We ran HISS on the (110) surface of MnRh2Ga in Fm-3m (10.6 Å film) and found that its theoretical electronic band gap is 0.0 eV.